Calculated properties

* HfNbSn (P4/nmm): r²SCAN colour CIELAB (L*) 77, colour CIELAB (a*) -1, colour CIELAB (b*) -1, colour CIELAB (C*) 2
* Sr$_2$Ir$_3$ZnSi$_4$ (P$\bar{4}$m2): r²SCAN colour CIELAB (L*) 79, colour CIELAB (a*) 10, colour CIELAB (b*) 6, colour CIELAB (C*) 12
* La$_3$Pt$_8$Ga (R3m): r²SCAN colour CIELAB (L*) 78, colour CIELAB (a*) -2, colour CIELAB (b*) 1, colour CIELAB (C*) 2
* Co6Ge2P (P-62m): r²SCAN colour CIELAB (L*) 78, colour CIELAB (a*) 3, colour CIELAB (b*) 4, colour CIELAB (C*) 5
* Y$_4$Rh$_3$Ga$_{16}$ (P4/mmm): r²SCAN colour CIELAB (L*) 81, colour CIELAB (a*) 1, colour CIELAB (b*) 1, colour CIELAB (C*) 1
* Pd$_2$IrSe$_6$ (C2/m): r2SCAN+rVV10 colour CIELAB (L*) 80, colour CIELAB (a*) 1, colour CIELAB (b*) 2, colour CIELAB (C*) 2
* Y$_6$Mg$_5$Ga (Cmmm): r²SCAN colour CIELAB (L*) 78, colour CIELAB (a*) 1, colour CIELAB (b*) 1, colour CIELAB (C*) 2
* Hf$_2$C (Fd$\bar{3}$m): r²SCAN colour CIELAB (L*) 75, colour CIELAB (a*) -1, colour CIELAB (b*) 4, colour CIELAB (C*) 4